Calculated properties

Au 5-atom cluster on the bare (001) face of tetragonal W2N (β-Mo2N-type) (lowest in energy among the heaped or upright isomers) was studied in GGA-PBEsol (remark: the surface is metastable, as it has a lower form), where its shortest intracluster Au–Au distance equals 2.64 angstrom, its d_min to surface W equals 2.58 angstrom, its total Bader charge of the cluster equals -1.85 e, its Hirshfeld net spin population N↑ − N↓ of the cluster equals 0.0 Bohr magnetons and its metal–support adhesion energy of the whole cluster, with the free cluster held in its adsorbed shape (positive if bound) equals 10.80 eV. Within HSE, the point defect Cu_i in α-aluminium fluoride (R-3c) is found to have a nearest-neighbour Cu–F distance, charge state +2 of 1.94 angstrom, a nearest-neighbour Cu–F distance, charge state +1 of 2.08 angstrom, a nearest-neighbour Cu–F distance, charge state 0 of 2.25 angstrom and a nearest-neighbour Cu–F distance, charge state -1 of 2.29 angstrom. Within harmonic transition-state theory on rev-vdW-DF2, *CH3CH(CH3)OH → *CH3CH(CH2)OH + *H on PF3*-precovered Rh(111), 3.0 PF3* nm⁻² (slab area 1.01 × 10⁻¹⁴ cm² per cell) (remark: this method missed its lab check on clean surfaces' barriers; may be too fast, as any rise to the separated fragments isn't counted) is found to have a log₁₀ of the forward rate constant k_f (s⁻¹) at 200 °C of 5.2, a log₁₀ of the forward rate constant k_f (s⁻¹) at 300 °C of 6.3 and a log₁₀ of the forward rate constant k_f (s⁻¹) at 400 °C of 7.2. The reaction MoCl5 → MoCl4* + Cl* at a full inhibitor layer of pyridine (bound by pyridine → C5H4N* + ½ H2; 4.5 per nm²) on bare TiN(100) (1.78 nm² cell) was studied in rev-vdW-DF2//r²SCAN+rVV10 (remark: not checked against measurements; from a constrained structure, not a true saddle; the top may be a constrained point on the way into the layer), where its saddle-point energy relative to the isolated reactants equals -1.28 eV and its inhibitor-induced shift in transition-state energy (inhibited minus uninhibited surface, each at its best site) equals 3.55 eV. An O atom (neighbours In at 2.09 Å (which has 4 O), In at 2.10 Å (5 O), In at 2.14 Å (5 O); 2.46 Å from the defect) at an O vacancy holding one H (charge +1; as H on metal; the missing O was bonded to 3 In; nearest metals In at 1.9 Å, In at 2.1 Å, In at 2.1 Å, Zn at 3.2 Å and Zn at 3.4 Å) in low-density amorphous structure of InGaZnO4 at 4.75 grams per cubic centimetre was studied in HSE06 ΔSCF on r²SCAN geometries (remark: not checked against measurements; a learned potential made the glass; without the cell's charged background, about 0.2 eV higher per unit of positive charge), where its O 1s binding energy relative to the average for oxygen in the defect-free film equals -0.24 eV. CH3CH adsorbed on Pt(111) was studied in RPBE//rev-vdW-DF2 (remark: the same calculation in rev-vdW-DF2 missed its lab check), where its formation energy w.r.t. CH4(g) + H2(g) equals 1.95 eV. a vdW heterojunction of 1L PtSe2 on 1L SnS2 with antiparallel AbC-AcB stacking order (stacking listed bottom to top, anions in uppercase, layers strained to a common in-plane lattice constant) was studied in HSE06-D3(BJ) on r²SCAN+rVV10 geometries (remark: not checked against measurements), where its electrostatic potential offset between vacuum plateaus (top minus bottom) equals 25.0 mV. Within r²SCAN + transition-state theory with r²SCAN vibrations, paired Al and Zr vacancies in zirconium trialuminide (Pm-3m) (remark: this method missed its lab check on diffusion in compounds; a lower path may exist) is found to have a log10 D_d (D_d in cm²/s, diffusivity of the defect itself, T = 300 °C) of -22.6. Within RPBE on r²SCAN geometries, an extra Be atom in amorphous WN (relaxed from the largest voids, mean over sites) (remark: the same calculation in r2SCAN missed its lab check; a learned potential made the glass; the glass settled further at some sites; single hops understate the barrier to diffusion) is found to have a minimum single-hop barrier of 0.81 eV and an E_sol(TS) of the lowest-barrier hop, ref. bulk Be of 0.24 eV. An O atom (bonded to 1 In and 2 Ga; 3.48 Å from the defect) at an O vacancy (charge 0; the missing O was bonded to 1 In and 2 Ga; nearest metals Ga at 1.6 Å, In at 2.2 Å, Ga at 3.1 Å, Ga at 3.7 Å and In at 3.8 Å) in a-InGaO (In:Ga = 1:1) was studied in r²SCAN (remark: not checked against measurements; a learned potential made the glass; with the core hole its sign may differ), where its initial-state O 1s binding energy relative to the average for oxygen in the defect-free film equals -0.29 eV and its O 1s binding energy shift in the initial-state approximation, relative to the same atom without the defect equals 0.06 eV. Within rev-vdW-DF2 with HSE06 band edges, the point defect Ti_Y in bixbyite yttria (at the 8a Wyckoff position, CN = 6 (O), d_avg = 2.28 Å, Δμ_i = 0 for all exchanged species, referenced to the pure elements) (remark: not checked against measurements) is found to have a defect formation energy at mid-gap of 1.39 eV and a most stable charge state with the Fermi level at midgap of 1 e. An O atom (neighbours Ga at 1.83 Å (which has 4 O), Ga at 1.85 Å (4 O), In at 2.32 Å (6 O)) in amorphous InGaZnO_x (In/Ga/Zn molar ratio 1/2/1) (melt-quench model no. 4, without defects, 1 eV smearing, energy calibration from the experimental ZnO peak position) was studied in r²SCAN with half a core hole (remark: not checked against measurements; a learned potential made the glass), where its O K-edge XAS peak cross-section (1st of 2 peaks) equals 1.36 Mb and its σ_peak (O K-edge, 2nd of 2 peaks) equals 0.62 Mb.